DFT results

compound & symmetry & theory & lattice constant a [Å] & lattice constant c [Å] & density [g/cm³] & mean distance to the nearest neighbour [Å] & shortest distance between two atoms [Å] \\
\hline
Ag3Cu2 & I4/mmm & DFT-r2SCAN & 2.837 & 18.57 & 10.01 & 2.633 & 2.467 \\